Simulation summary

With r2SCAN+SOC, we obtain for the neutral point defect v_H in thorium copper hydride (ThCu2H2) [P6/mmm, hexagonal] (pure-element reservoirs, 30-atom supercell) (remark: doubtful: it includes the strain energy of another functional's geometry) a defect formation energy of 0.4 eV.

Calculations on a neutral Hf vacancy in HfZrTiSe6 [P3m1] (36-atom cell, from the pure elements) with PBE+D3(BJ) yield a defect formation energy of 6.8 eV.

With GGA-PBE, we obtain for the neutral point defect In_Al (6-fold site) in indium aluminum oxide (InAlO3) [P1, triclinic] (pure-element reservoirs, 30-atom supercell) a defect formation energy of 3.5 eV.

Calculations on a neutral As vacancy in Al2AsSb [P-4m2] (32-atom cell, from the pure elements) with RPBE (remark: doubtful: it includes the strain energy of another functional's geometry) yield a defect formation energy of 3.2 eV.

With PW91, we obtain for the neutral point defect v_As (site 2 of 2) in Ga3PAs2 [P3m1, trigonal] (pure-element reservoirs, 24-atom supercell) (remark: doubtful: it includes the strain energy of another functional's geometry) a defect formation energy of 2.9 eV.

Calculations on the neutral point defect v_O in zinc ferrite (ZnFe2O4) [I41/amd, tetragonal] (pure-element reservoirs, 28-atom supercell) with optB88-vdW yield a defect formation energy of 3.8 eV.

With PBEsol+D3(BJ), we obtain for the neutral point defect O_i in LaBi2O4Cl [P4/mmm, tetragonal] (pure-element reservoirs, 32-atom supercell) (remark: doubtful: it includes the strain energy of another functional's geometry) a defect formation energy of 1.3 eV.

Calculations on the neutral point defect v_Ga (site 3 of 3) in ordered Ga1.5Al0.5O3 [R3, rhombohedral] (pure-element reservoirs, 40-atom supercell) with GGA-PBE yield a defect formation energy of 8.6 eV.